Computed values

compound  symmetry  case  method  density of states within about 0.2 eV of the Fermi level [states/eV per atom]
(100) orthorhombic TaW surface  Cmmm, #65  film thickness 6.4 Å  PBE  1.532